Relaxed structures from a DFT study of the reaction F* + H* → HF(g) (recombinative desorption) at an adatom and the nearest rest atom (Si-F and Ge-H) on otherwise clean Si(111)-2×2 with adatoms

They can include metastable forms and reference structures, such as a clean host or a free molecule. Learned potentials proposed many of the starting structures, and made any amorphous part.

A slab (FGeH13Si98), relaxed in r2SCAN+rVV10 with the first 36 atoms held:
113
Lattice="13.3149 0 0 6.6575 11.5311 0 0 0 27.5" pbc="T T F"
H 0 0 6
H 6.657 0 6
H 3.329 1.922 6
H 9.986 1.922 6
H 6.658 3.844 6
H 13.315 3.844 6
H 3.329 5.766 6
H 9.986 5.766 6
H 6.657 7.687 6
H 13.315 7.687 6
H 9.986 9.609 6
H 16.644 9.609 6
Si 0 0 7.49
Si 6.657 0 7.49
Si 3.329 1.922 7.49
Si 9.986 1.922 7.49
Si 6.658 3.844 7.49
Si 13.315 3.844 7.49
Si 3.329 5.766 7.49
Si 9.986 5.766 7.49
Si 6.657 7.687 7.49
Si 13.315 7.687 7.49
Si 9.986 9.609 7.49
Si 16.644 9.609 7.49
Si 2.219 0 8.275
Si 8.877 0 8.275
Si 5.548 1.922 8.275
Si 12.205 1.922 8.275
Si 2.219 3.844 8.275
Si 8.877 3.844 8.275
Si 5.548 5.766 8.275
Si 12.205 5.766 8.275
Si 8.877 7.687 8.275
Si 15.534 7.687 8.275
Si 5.548 9.609 8.275
Si 12.205 9.609 8.275
Si 2.214 0.006 10.639
Si 5.545 1.922 10.586
Si 12.208 1.922 10.636
Si 8.876 3.849 10.636
Si 15.529 3.838 10.639
Si 5.555 5.767 10.639
Si 12.207 5.768 10.585
Si 8.874 7.683 10.639
Si 15.532 7.692 10.639
Si 5.549 9.607 10.585
Si 12.213 9.608 10.639
Si 15.533 11.526 10.637
Si 4.45 0.02 11.395
Si 7.736 1.922 11.387
Si 4.45 3.824 11.394
Si 11.113 3.873 11.391
Si 14.4 5.766 11.4
Si 4.451 7.709 11.399
Si 11.108 7.666 11.399
Si 7.742 9.609 11.4
Si 17.77 11.502 11.391
Si 14.419 1.922 11.457
Si 7.769 5.766 11.458
Si 14.427 9.609 11.458
Si 7.711 1.922 13.73
Si 11.13 3.905 13.735
Si 17.788 11.47 13.735
Si 4.478 0.056 13.751
Si 14.403 1.922 13.833
Si 4.479 3.787 13.75
Si 7.777 5.776 13.834
Si 14.343 5.759 13.756
Si 11.131 7.614 13.755
Si 17.788 7.761 13.755
Si 7.685 9.617 13.756
Si 14.434 9.6 13.834
Si 9.995 1.922 14.184
Si 16.64 5.771 14.179
Si 9.982 9.602 14.18
Si 3.309 1.922 14.618
Si 6.675 3.852 14.633
Si 13.332 11.523 14.634
Si 13.307 0.007 14.674
Si 13.307 3.837 14.673
Si 9.984 5.756 14.671
Si 6.659 7.683 14.66
Si 13.317 7.692 14.661
Si 16.641 9.619 14.672
Si 9.989 1.925 16.418
Si 16.629 5.782 16.456
Si 9.973 9.602 16.456
Si 3.312 1.924 17.011
Si 6.696 3.851 17.029
Si 13.355 11.526 17.03
Si 13.197 3.947 17.08
Si 10.129 5.746 17.077
Si 13.241 7.545 17.067
Si 6.584 7.833 17.066
Si 16.786 9.633 17.077
Si 19.853 11.431 17.08
Si 15.542 3.975 17.59
Si 5.425 5.799 17.588
Si 15.587 7.613 17.579
Si 8.93 7.766 17.579
Si 12.082 9.578 17.589
Si 8.883 11.404 17.59
Si 9.012 0.157 17.657
Si 12.013 1.923 17.654
Si 9.011 3.691 17.657
Ge 5.548 1.923 17.793
Si 12.2 5.763 18.187
Si 18.857 9.613 18.187
Si 16.634 5.782 18.865
Si 9.974 9.595 18.865
Si 9.995 1.924 19.043
H 5.532 1.923 19.33
F 9.976 1.924 20.644
